Computed values

Q: What does r2SCAN meta-GGA give for a neutral vacant antimony site in Cu3SbSe4 [I-42m, No. 121] (under antimony-rich conditions) (remark: ends as Cu on Sb's site beside a vacancy of Cu)?
A: The formation energy is 1.23 eV.

Task: estimate the r2SCAN + spin-orbit coupling result for CoNi4Al5 [P4/mmm, No. 123].
Answer: MAE/V -0.019 MJ/m³ and magnetic anisotropy energy (MAE) -0.014 meV per magnetic atom

Task: estimate the r2SCAN meta-GGA result for the 189Os Mössbauer spectrum of Th2OsPt3Si4 [P-4m2, No. 115].
Answer: electric quadrupole interaction parameter eQV_zz for osmium -22.01 mm/s, electric field gradient (EFG) V_zz at osmium nuclei -30.9 ×10²¹ V/m² and electric field gradient asymmetry η at the osmium nucleus 0.00

Task: estimate the r2SCAN with HSE06 band edges result for a tungsten-for-niobium substitution in BaAlNbO5 [C2/c, No. 15].
Answer: (+1/0) thermodynamic transition level above the valence band edge 3.75 eV, (+1/0) thermodynamic transition level below the conduction band edge 0.73 eV, (0/-1) thermodynamic transition level above the valence band edge 4.09 eV and (0/-1) thermodynamic transition level below the conduction band edge 0.39 eV

Q: What does r2SCAN with HSE06 band edges give for a magnesium-for-indium substitution in ordered In0.5Al0.5N [Pmc21, No. 26] (reservoirs: phases into which the host would decompose)?
A: The midgap formation energy is 0.96 eV.

Q: What does r2SCAN meta-GGA give for LaZrAu2Ga2 [P-6m2, No. 187]?
A: The universal anisotropic index is 0.29.

Q: What does r2SCAN meta-GGA give for RbLi2Ga2(BO3)3 [P2/c] (at 300 K)?
A: The percentage contribution of four-phonon processes to the scattering of heat-carrying phonons is 10 and the 100 × κ_C/(κ_P + κ_C) is 17.

Q: What does r2SCAN meta-GGA give for Li4OsO5 [I4/m, No. 87]?
A: The electric field gradient (EFG) V_zz at osmium nuclei is 13.7 ×10²¹ V/m² and the electric field gradient asymmetry η at the osmium nucleus is 0.00.

Task: estimate the r2SCAN+U result for RbK2CrF8 [P2/m, No. 10].
Answer: effective mass of electrons along the crystallographic b axis 10 m_e and m_e* along a 13 m_e

Q: What does r2SCAN meta-GGA give for the 193Ir Mössbauer spectrum of PtIrO4 [I41md, No. 109]?
A: The electric field gradient asymmetry η at the iridium nucleus is 0.70.

Task: estimate the r2SCAN+rVV10 result for the 189Os Mössbauer spectrum of La4OsBr4 [C2/c, No. 15].
Answer: electric quadrupole interaction parameter eQV_zz for osmium 7.95 mm/s, electric field gradient (EFG) V_zz at osmium nuclei 11.2 ×10²¹ V/m² and electric field gradient asymmetry η at the osmium nucleus 0.19

Task: estimate the r2SCAN meta-GGA result for Ca2RhIrSn4 [Amm2, No. 38].
Answer: electric field gradient (EFG) V_zz at iridium nuclei -9.81 ×10²¹ V/m², electric field gradient asymmetry η at the iridium nucleus 0.58, abs(C_Q) for Ir 193 MHz and highest Ir NQR frequency 102 MHz

Q: What does HSE06 + spin-orbit coupling give for holes in TaNiTe5 [Cmcm]?
A: The thermopower at 900 K for a doping level of 1e+18 cm⁻³ is -5 uV/K, the thermopower at 900 K for a doping level of 1e+19 cm⁻³ is -5 uV/K and the thermopower at 900 K for a doping level of 1e+20 cm⁻³ is -5 uV/K.

Q: What does r2SCAN + spin-orbit coupling give for electrons in BaMg2Pb2 [P4/nmm, No. 129] (remark: The undoped crystal's own electrons and holes change the coefficient by 10 μV/K or more up to 10²⁰ per cm³ at 300 K, up to 10²¹ at 600 K and up to 10²¹ at 900 K, and the second set's often at heavier doping and lower temperature too. Those values hang on the overlap, and on giving electrons and holes the same relaxation time. r2SCAN can close a real gap. HSE06 gives these bands no gap)?
A: The thermopower at 300 K for a doping level of 1e+18 cm⁻³ is -18 uV/K, the thermopower at 300 K for a doping level of 1e+19 cm⁻³ is -18 uV/K, the thermopower at 300 K for a doping level of 1e+20 cm⁻³ is -14 uV/K and the thermopower at 300 K for a doping level of 1e+21 cm⁻³ is -2 uV/K.

Task: estimate the HSE06 + spin-orbit coupling result for electrons in rubidium tetraperoxotantalate [I-42m, No. 121].
Answer: (PF/τ)_max (300 K) 11 ×10¹⁰ W/(m K² s), (PF/τ)_max (600 K) 25 ×10¹⁰ W/(m K² s) and (PF/τ)_max (900 K) 32 ×10¹⁰ W/(m K² s)

Q: What does r2SCAN with HSE06 band edges give for Ta vacancy in T-YTaO4 [I41/a]?
A: The number of unpaired electrons in the +3 charge state is 2 and the number of unpaired electrons in the -3 charge state is 0.00.

Task: estimate the r2SCAN+rVV10 with HSE06 band edges result for P-6m2 MoC(10-11) on P4/nmm BiOF(001) (remark: this method failed a lab check: a barrier's change between two metals on one substrate).
Answer: Schottky barrier Φ_n -0.03 eV

Q: What does r2SCAN meta-GGA give for Ca2AuAl7 [P4mm, No. 99]?
A: The electric field gradient (EFG) V_zz at gold nuclei is -16.2 ×10²¹ V/m², the electric field gradient asymmetry η at the gold nucleus is 0.00, the abs(C_Q) for Au is 215 MHz and the highest Au NQR frequency is 107 MHz.

Task: estimate the r2SCAN meta-GGA result for Sc7Pt2Te2 [Imm2, No. 44].
Answer: electric field gradient (EFG) V_zz at platinum nuclei 30.2 ×10²¹ V/m² and electric field gradient asymmetry η at the platinum nucleus 0.31

Task: estimate the r2SCAN + spin-orbit coupling result for Tl2MnCl2F2 [I4/mmm, No. 139].
Answer: MAE/V 0.0064 MJ/m³ and magnetic anisotropy energy (MAE) 0.0059 meV per magnetic atom

Task: estimate the r2SCAN with HSE06 band edges result for a gadolinium-for-mercury substitution in ordered Mg0.75Hg0.25O [Cmmm, No. 65] (reservoirs: phases into which the host would decompose) (remark: further charges may be stable).
Answer: midgap formation energy 0.18 eV

Q: What does r2SCAN+rVV10 give for CdSnAs2(110) [I-42d] on top of PdP2O6(010) [Pmna]?
A: The work of interfacial separation is 0.92 J/m^2, the shortest interatomic distance across the interface is 2.24 Å and the interface dipole potential is -1.43 eV.

Task: estimate the r2SCAN+U result for MnIrO4 [P21/c].
Answer: Fermi-level DOS including spin-orbit effects 0.10 per eV per atom

Q: What does r2SCAN meta-GGA give for the 197Au Mössbauer spectrum of Pt2AuB2 [I4/mmm, No. 139]?
A: The Au Mössbauer ΔE_Q is 1.71 mm/s, the electric field gradient (EFG) V_zz at gold nuclei is 16.1 ×10²¹ V/m² and the electric field gradient asymmetry η at the gold nucleus is 0.00.